Simulation summary

harmonic transition-state theory on r²SCAN+rVV10//rev-vdW-DF2 run on splitting of Al(CH3)3Cl* into co-products Al(CH3)2Cl* and CH3* on the (100) face of rhodium (remark: the same calculation in rev-vdW-DF2 missed its lab check on barriers; further bonds break past the saddle) finished: log10 of the rate constant of the forward reaction in s⁻¹ at 200 °C = 11.6, log10 of the rate constant of the forward reaction in s⁻¹ at 300 °C = 11.8, log10 of the rate constant of the forward reaction in s⁻¹ at 400 °C = 11.9, log10 of the reverse rate coefficient in s⁻¹ per surface site at 300 °C, for unit coverages of the reacting species = -1.8
harmonic transition-state theory on optB88-vdW//rev-vdW-DF2 run on the reaction SiH2I2* → SiH2I* + I* on Ni-terminated δ-Ni2Si(100) (axes b < a < c) precovered with 2.9 PF3 per nm², 1.05 nm² cell (remark: the same calculation in rev-vdW-DF2 missed its lab check on clean surfaces' barriers; the layer rearranges into a higher form than its reference, and a lower one may exist; a pose with a barely broken bond is lower; an adsorbate has partly split; an adsorbed state may be short-lived; it may split as it lands) finished: log10 of the rate constant of the forward reaction in s⁻¹ at 200 °C = 9.4, log10 of the rate constant of the forward reaction in s⁻¹ at 300 °C = 9.9, log10 of the rate constant of the forward reaction in s⁻¹ at 400 °C = 10.3
harmonic transition-state theory on optB88-vdW//rev-vdW-DF2 run on elementary step IrF6* → IrF5* + F* on H-covered Ir(211) with 5.5 preadsorbed H atoms per nm², 1.09 nm² cell (remark: the same calculation in rev-vdW-DF2 missed its lab check on clean surfaces' barriers; may be too fast, as any rise to the separated fragments isn't counted) finished: log10 of the rate constant of the forward reaction in s⁻¹ at 200 °C = 9.1, log10 of the rate constant of the forward reaction in s⁻¹ at 300 °C = 9.7, log10 of the rate constant of the forward reaction in s⁻¹ at 400 °C = 10.1, log10(reaction probability per collision from the gas) at 300 °C, site blocking by the layer ignored = 0.0
harmonic transition-state theory on r²SCAN+rVV10//rev-vdW-DF2 run on surface step H2O2* + O* → OOH* + OH* on an Mo(110) slab carrying 10.7 preadsorbed O atoms per nm², 1.12 nm² cell (remark: the same calculation in rev-vdW-DF2 missed its lab check on clean surfaces' barriers; an adsorbed state may be short-lived; the layer has a lower arrangement that the search missed; the layer rearranges into a higher form than its reference, and a lower one may exist; only an estimate, as no saddle converged) finished: log10 of the forward rate constant in s⁻¹ at 200 °C, per site at unit coverages = 8.3, log10 of the forward rate constant in s⁻¹ at 300 °C, per site at unit coverages = 9.0, log10 of the forward rate constant in s⁻¹ at 400 °C, per site at unit coverages = 9.6
harmonic transition-state theory on rev-vdW-DF2 run on surface step COOH* → CO* + OH* on aluminum/copper-terminated η2-CuAl(001), cell axes b < c < a (remark: this method missed its lab check on barriers) finished: log10 of the rate constant of the forward reaction in s⁻¹ at 200 °C = 7.2, log10 of the rate constant of the forward reaction in s⁻¹ at 300 °C = 8.3, log10 of the rate constant of the forward reaction in s⁻¹ at 400 °C = 9.0, log10 of the reverse rate coefficient in s⁻¹ per surface site at 300 °C, for unit coverages of the reacting species = 4.7
harmonic transition-state theory on rev-vdW-DF2 run on reaction Ru(Me-amd)2(CO)2* → Ru(Me-amd)2(CO)* + CO* on Ru(0001) precovered with 5.0 H per nm², 1.59 nm² cell, Me-amd: N,N'-dimethylacetamidinate (remark: this method missed its lab check on clean surfaces' barriers; the search may have missed a lower arrangement of the layer; may be too fast, as any rise to the separated fragments isn't counted) finished: log10 of the rate constant of the forward reaction in s⁻¹ at 200 °C = 10.9, log10 of the rate constant of the forward reaction in s⁻¹ at 300 °C = 11.4, log10 of the rate constant of the forward reaction in s⁻¹ at 400 °C = 11.7
harmonic transition-state theory on rev-vdW-DF2 run on CHCOH* → CHCO* + H* on Al/Ru-terminated RuAl(110) (remark: this method missed its lab check on barriers) finished: log10 of the rate constant of the forward reaction in s⁻¹ at 200 °C = 5.7, log10 of the rate constant of the forward reaction in s⁻¹ at 300 °C = 7.0, log10 of the rate constant of the forward reaction in s⁻¹ at 400 °C = 8.0, log10 of the reverse rate coefficient in s⁻¹ per surface site at 300 °C, for unit coverages of the reacting species = 2.4, log₁₀ of the surface reaction probability per collision from the gas phase at 300 °C = 0.0
harmonic transition-state theory on optB88-vdW//rev-vdW-DF2 run on elementary step CH3N(CH2)CH2* + * → CH2N(CH2)CH2* + H* on Pt(111) (remark: the same calculation in rev-vdW-DF2 missed its lab check on barriers) finished: log10 of the rate constant of the forward reaction in s⁻¹ at 200 °C = 7.0, log10 of the rate constant of the forward reaction in s⁻¹ at 300 °C = 8.1, log10 of the rate constant of the forward reaction in s⁻¹ at 400 °C = 8.9, log10 of the reverse rate coefficient in s⁻¹ per surface site at 300 °C, for unit coverages of the reacting species = 4.5
harmonic transition-state theory on r²SCAN+rVV10//rev-vdW-DF2 run on reaction Hf(cyclo[CCHCHCHCH])(Cp)* → Hf(Cp)* + cyclo[CCHCHCHCH]* on Si-terminated HfSi(210) (axes b < c < a) (remark: the same calculation in rev-vdW-DF2 missed its lab check on barriers) finished: log10 of the rate constant of the forward reaction in s⁻¹ at 200 °C = 1.5, log10 of the rate constant of the forward reaction in s⁻¹ at 300 °C = 3.5, log10 of the rate constant of the forward reaction in s⁻¹ at 400 °C = 4.9, log10 of the reverse rate coefficient in s⁻¹ per surface site at 300 °C, for unit coverages of the reacting species = 7.4
harmonic transition-state theory on optB88-vdW//rev-vdW-DF2 run on the reaction Si(CH3)(N(C(CH3)(NCH3))(CH3))* → Me-amd* + SiCH3* on Co(0001), Me-amd: N,N'-dimethylacetamidinate (remark: the same calculation in rev-vdW-DF2 missed its lab check on barriers) finished: log10 of the rate constant of the forward reaction in s⁻¹ at 200 °C = 11.0, log10 of the rate constant of the forward reaction in s⁻¹ at 300 °C = 11.4, log10 of the rate constant of the forward reaction in s⁻¹ at 400 °C = 11.6, log10 of the reverse rate coefficient in s⁻¹ per surface site at 300 °C, for unit coverages of the reacting species = 9.3
harmonic transition-state theory on r²SCAN+rVV10//rev-vdW-DF2 run on the reaction CH2CH* → CH2C* + H* on Al-terminated Ni2Al3(10-11) (remark: the same calculation in rev-vdW-DF2 missed its lab check on barriers) finished: log10 of the rate constant of the forward reaction in s⁻¹ at 200 °C = 5.8, log10 of the rate constant of the forward reaction in s⁻¹ at 300 °C = 7.1, log10 of the rate constant of the forward reaction in s⁻¹ at 400 °C = 8.0, log10 of the reverse rate coefficient in s⁻¹ per surface site at 300 °C, for unit coverages of the reacting species = 3.7
harmonic transition-state theory on optB88-vdW//rev-vdW-DF2 run on the reaction Zr(cyclo[C(CH3)CHCCHCH])(MeCp)* → Zr(MeCp)* + cyclo[C(CH3)CHCCHCH]* on Al-terminated D023-ZrAl3(110) (remark: the same calculation in rev-vdW-DF2 missed its lab check on barriers; an adsorbate's ring lies on the surface, and has nearly left its metal; the saddle has no imaginary mode on a rigid slab; the barrier may be too low, as DFT didn't follow the whole path; DFT didn't follow the whole path) finished: log10 of the rate constant of the forward reaction in s⁻¹ at 200 °C = 1.8, log10 of the rate constant of the forward reaction in s⁻¹ at 300 °C = 3.8, log10 of the rate constant of the forward reaction in s⁻¹ at 400 °C = 5.2
harmonic transition-state theory on rev-vdW-DF2 run on bond-breaking step CHCHCCH* → CHCCH* + CH* on the Mo/Si-terminated (110) slab of tetragonal MoSi2 (remark: this method missed its lab check on barriers) finished: log10 of the rate constant of the forward reaction in s⁻¹ at 200 °C = -1.5, log10 of the rate constant of the forward reaction in s⁻¹ at 300 °C = 1.2, log10 of the rate constant of the forward reaction in s⁻¹ at 400 °C = 3.1, log10 of the reverse rate coefficient in s⁻¹ per surface site at 300 °C, for unit coverages of the reacting species = -2.9
harmonic transition-state theory on optB88-vdW//rev-vdW-DF2 run on cleavage of CH3CHCH2* into CH3CCH2* and H* on the Al/Cu-terminated (101) surface of θ-phase CuAl2 (remark: the same calculation in rev-vdW-DF2 missed its lab check on barriers) finished: log10 of the rate constant of the forward reaction in s⁻¹ at 200 °C = 1.6, log10 of the rate constant of the forward reaction in s⁻¹ at 300 °C = 3.6, log10 of the rate constant of the forward reaction in s⁻¹ at 400 °C = 5.0, log10 of the reverse rate coefficient in s⁻¹ per surface site at 300 °C, for unit coverages of the reacting species = 2.1, log₁₀ of the surface reaction probability per collision from the gas phase at 300 °C = -9.8
harmonic transition-state theory on rev-vdW-DF2 run on reaction Ti(CH3)Cl3* + SiI3* → Ti(CH3)Cl2* + SiClI3* on Si/Ti-terminated C54-TiSi2(131) (axes a < b < c) (remark: this method missed its lab check on barriers; the barrier may be far too high, as the top wasn't joined to the reactant; no saddle, as the path falls straight to the products; a reactant or product has no intact minimum) finished: log10 of the forward rate constant in s⁻¹ at 200 °C, per site at unit coverages = -7.0, log10 of the forward rate constant in s⁻¹ at 300 °C, per site at unit coverages = -3.5, log10 of the forward rate constant in s⁻¹ at 400 °C, per site at unit coverages = -1.0
harmonic transition-state theory on r²SCAN+rVV10//rev-vdW-DF2 run on the reaction H2* + I* → HI* + H* on Sc/Si-terminated ScSi(010) (axes c < a < b) (remark: the same calculation in rev-vdW-DF2 missed its lab check on barriers) finished: log10 of the forward rate constant in s⁻¹ at 200 °C, per site at unit coverages = -9.5, log10 of the forward rate constant in s⁻¹ at 300 °C, per site at unit coverages = -5.9, log10 of the forward rate constant in s⁻¹ at 400 °C, per site at unit coverages = -3.4, log10 of the reverse rate coefficient in s⁻¹ per surface site at 300 °C, for unit coverages of the reacting species = 12.2
harmonic transition-state theory on optB88-vdW//rev-vdW-DF2 run on the reaction SiH3CH3* → CH3* + SiH3* on Si-terminated CoSi2(111) precovered with 6.3 CH2CHCH2 per nm², 1.12 nm² cell (remark: the same calculation in rev-vdW-DF2 missed its lab check on clean surfaces' barriers; the surface itself rearranges; the barrier may be too high, as the path starts above the reactants' lowest state; a structure isn't fully relaxed; the layer rearranges into a higher form than its reference, and a lower one may exist; the search may have missed a lower arrangement of the layer; the barrier may be too low, as DFT didn't follow the whole path) finished: log10 of the rate constant of the forward reaction in s⁻¹ at 200 °C = -23.5, log10 of the rate constant of the forward reaction in s⁻¹ at 300 °C = -17.4, log10 of the rate constant of the forward reaction in s⁻¹ at 400 °C = -13.1
harmonic transition-state theory on optB88-vdW//rev-vdW-DF2 run on reaction Al(CH3)3I* + Cu* → Al(CH3)2I* + Cu(CH3)* on Cu(111) (remark: the same calculation in rev-vdW-DF2 missed its lab check on barriers; an adsorbate has partly split; the path may rise further; only an estimate, as no saddle converged) finished: log10 of the forward rate constant in s⁻¹ at 200 °C, per site at unit coverages = 5.6, log10 of the forward rate constant in s⁻¹ at 300 °C, per site at unit coverages = 6.5, log10 of the forward rate constant in s⁻¹ at 400 °C, per site at unit coverages = 7.1